DFT results

Ag₂TaNbO₆ (R3, #146), -1% biaxial strain in the (0001) plane by DFT-PBEsol → electron effective mass 0.56 m_e
SiS2-type BeCl₂, -2% biaxial strain in the (100) plane by r2SCAN+D3(BJ) → electron effective mass 0.60 m_e
CdHgZn₂S₄ (Cm, #8), -3% biaxial strain in the (100) plane by DFT-PBEsol → electron effective mass 0.10 m_e
cristobalite-like BPO₄ by DFT-PBEsol → electron effective mass 0.58 m_e
CdZnS2 (P3m1), +1.5% biaxial strain in the (11-20) plane by DFT (LDA) → electron effective mass 0.14 m_e
SiGe2N4 (P21/m) by DFT-PBEsol → electron effective mass 0.32 m_e
ScInAlN₃ (P3m1, #156), +1.5% uniaxial strain along [11-20] by DFT-r2SCAN (remark: doubtful) → electron effective mass 0.69 m_e
α-Si3N4 (P31c), +1.5% uniaxial strain along [1-100], other dimensions held by GFN1-xTB (tight binding) → electron effective mass 0.83 m_e [expt.: Si3N4 (amorphous): electron mass = 0.5 m_e (film, approximate value)]
BaSrTi₂O₆ (P4/mmm, #123) by DFT (LDA) → electron effective mass 0.53 m_e
MoWO₆ (P4/mmm, #123) by DFT-PBE (remark: doubtful: the gap is so narrow that the bands may be inverted) → electron effective mass 0.22 m_e
tetragonal perovskite PbTiO₃, +1.5% biaxial strain in the (001) plane, other dimensions held by revTPSS (remark: doubtful: the result may have an error that comes from the set-up or the analysis) → electron effective mass 0.84 m_e
AuAlCl₄ (C2/m, #12), at 2 GPa by GLLB-SC → electron effective mass 0.55 m_e
Ge₂SnSiO₈ (Pm, #6), -1% biaxial strain in the (001) plane by DFT-PBEsol → electron effective mass 0.26 m_e
GeSi₅N₈ (Pm, #6), +1.12% shear strain between [001] and [010] by GFN1-xTB (tight binding) → electron effective mass 0.89 m_e
Rb₅NaSe₃ (P6̄2m, #189) by r2SCAN+D3(BJ) → electron effective mass 0.31 m_e
GaAlAsP (Pm, #6), -3% uniaxial strain along [010] by DFT-PBEsol → electron effective mass 0.31 m_e
GaAl₃P₂Sb₂ (P4̄m2, #115), +3% biaxial strain in the (001) plane by r2SCAN+D3(BJ) → electron effective mass 0.32 m_e
scheelite-type AgTcO₄ by DFT-r2SCAN → electron effective mass 1.16 m_e
SiGeO₄ (P2₁, #4), -3% biaxial strain in the (001) plane by DFT-PBE → electron effective mass 0.55 m_e
MgInAlO4 (Imma), +2% uniaxial strain along [001], other dimensions held by DFT-PBEsol → electron effective mass 0.29 m_e
TiSiO₄ (F4̄3m, #216), at 4 GPa by WC → electron effective mass 3.38 m_e
CsAlO2 (Fd-3m) by TPSS → electron effective mass 0.34 m_e
HfMoO₅ (Pm, #6), -1.5% uniaxial strain along [100] by DFT-PBE (remark: doubtful) → electron effective mass 1.03 m_e
SrPbHfTiO₆ (I4̄, #82), +2% biaxial strain in the (100) plane, other dimensions held by DFT-PBEsol (remark: doubtful) → electron effective mass 1.11 m_e
HfZr₂O₆ (P3̄m1, #164) by rSCAN → electron effective mass 0.93 m_e
InGaAl₂P₄ (Pm, #6), -1.5% uniaxial strain along [010] by DFT-PBEsol (remark: doubtful) → electron effective mass 0.34 m_e
YScAl₄N₆ (Cm, #8) by DFT-r2SCAN → electron effective mass 0.78 m_e
Mg₂Cd₄Se₃Te₃ (P3m1, #156) by DFT-PBEsol → electron effective mass 0.09 m_e
BaSrZr₂O₆ (Amm2, #38) by DFT (LDA) → electron effective mass 0.51 m_e
Mg₃Zn₃SSe₅ (P3m1, #156), on the lattice of Cd3Zn3SSe5 by RPBE → electron effective mass 0.17 m_e
MgCdTe₂ (R3m, #160), -3% biaxial strain in the (0001) plane, other dimensions held by DFT-PBEsol → electron effective mass 0.12 m_e
ZrNI (R-3m), -1.5% biaxial strain in the (0001) plane, other dimensions held by rev-vdW-DF2 → electron effective mass 0.86 m_e